AM05 run on YInHf2O7 (C2, no. 5) (remark: doubtful: the cell and its end members may not have kept one structure) finished: ΔE_mix vs. C2/m In2Hf2O7 and C2/m Y2Hf2O7 = 2.682 meV per atom